Computed values

Q: What does PBEsol give for δ-CsPbI₃ (Pnma, orthorhombic)?
A: The maximum distance from I to its first-shell neighbors is 3.338 Å.

Q: What does rev-vdW-DF2 give for SSeI4 (Cmmm) (at 1 GPa)?
A: The maximum distance from I to its first-shell neighbors is 2.809 Å and the ΔV/V is -6.305 %.

Task: estimate the PBEsol result for CaMgAsI (Pmm2) (+1.5% biaxial strain in the (001) plane).
Answer: maximum distance from I to its first-shell neighbors 3.133 Å and strain along the (001) plane normal -2.177 %

Q: What does PBE+D3(BJ) give for SbSeI (Pnma) (+1% uniaxial strain along [100])?
A: The maximum distance from I to its first-shell neighbors is 3.150 Å and the strain averaged over the two transverse directions is -0.235 %.

Q: What does PBE give for orthorhombic BaI2 (Pnma) (+1.5% biaxial strain in the (001) plane)?
A: The maximum distance from I to its first-shell neighbors is 3.682 Å and the strain along the (001) plane normal is -1.149 %.

Task: estimate the rev-vdW-DF2 result for CuFeI₄ (Cm, monoclinic) (-3% biaxial strain in the (001) plane).
Answer: maximum distance from I to its first-shell neighbors 2.813 Å and strain along the (001) plane normal 2.250 %

Task: estimate the PBEsol result for AuTe₂I (Pmma, orthorhombic).
Answer: maximum distance from I to its first-shell neighbors 4.080 Å

Q: What does r2SCAN+D3(BJ) give for BeIBr (Ima2, orthorhombic)?
A: The maximum distance from I to its first-shell neighbors is 2.415 Å.

Q: What does PBE+D3(BJ) give for Bi4AsTe4I (C2/m) (+3% biaxial strain in the (100) plane)?
A: The maximum distance from I to its first-shell neighbors is 3.343 Å and the strain along the (100) plane normal is -3.494 %.

Q: What does PBEsol give for Ag₅PS₄I₂ (Amm2, orthorhombic) (+2% biaxial strain in the (001) plane)?
A: The maximum distance from I to its first-shell neighbors is 3.168 Å and the strain along the (001) plane normal is -3.357 %.

Task: estimate the PBEsol result for ordered CsPbBr₂.₅I₀.₅ (Cmmm, orthorhombic) (+0.8% biaxial strain in the (010) plane).
Answer: maximum distance from I to its first-shell neighbors 3.125 Å and strain along the (010) plane normal -0.215 %